{"formula": "Ca3Hf2S7", "sg": "I4/mmm, no. 139", "xc": "MVS", "m_e* [m_0]": 0.28}
{"formula": "ZrS3", "sg": "Cmcm, no. 63", "case": "+1.5% uniaxial strain along [001], other dimensions held", "xc": "EV93", "m_e* [m_0]": 0.84}
{"formula": "ZrSnPtS6", "sg": "P3m1, no. 156", "xc": "rev-vdW-DF2", "m_e* [m_0]": 0.54}
{"formula": "In3GaAl2As6", "sg": "C222, no. 21", "xc": "AM05", "m_e* [m_0]": 0.04}
{"formula": "Fe2P2O7", "sg": "P21/c", "xc": "DFT (r2SCAN)", "remark": "doubtful", "m_e* [m_0]": 7.48}
{"formula": "TeO3", "sg": "R-3c, no. 167", "case": "-2.4% uniaxial strain along [0001], other dimensions held", "xc": "hybrid DFT (HSE06)", "m_e* [m_0]": 0.53}
{"formula": "C18H10Cl2O2S2", "sg": "P-1", "case": "at 2 GPa", "xc": "mBJ", "remark": "doubtful", "m_e* [m_0]": 5.33}
{"formula": "RbAlP", "sg": "C2/m, no. 12", "case": "-1.6% uniaxial strain along [010]", "xc": "DFT (PBEsol)", "m_e* [m_0]": 0.43}
{"formula": "Kr", "sg": "Fm-3m", "xc": "rVV10", "m_e* [m_0]": 0.43, "measured": "Kr (solid, Fm-3m): electron mass = 0.5 m_e (from Wannier series of methyl iodide impurity, impurity absorption spectra)"}
{"formula": "CdZn3S3Se", "sg": "Pmm2", "xc": "DFT (LDA)", "m_e* [m_0]": 0.13}
{"formula": "Cs2InH5", "sg": "P4/mmm, no. 123", "case": "-1% uniaxial strain along [110]", "xc": "mTASK", "remark": "doubtful: the differences between the cells may be largely numerical noise or rounding", "m_e* [m_0]": 0.58}
{"formula": "C10H2I2O2S2", "sg": "C2/c, no. 15", "xc": "vdW-DF3-opt2", "remark": "doubtful", "m_e* [m_0]": 3.96}
{"formula": "CaIn2GeCl6", "sg": "R3, no. 146", "xc": "hybrid DFT (HSE06)", "m_e* [m_0]": 0.84}
{"formula": "HfSn3O8", "sg": "C222, no. 21", "xc": "WC", "m_e* [m_0]": 0.31}
{"formula": "C7H8S", "sg": "P2_1, no. 4", "xc": "EV93", "m_e* [m_0]": 1.78}
{"formula": "TlRbLi2TeSe", "sg": "Pm", "case": "+1.5% biaxial strain in the (001) plane", "xc": "DFT (r2SCAN)", "m_e* [m_0]": 0.58}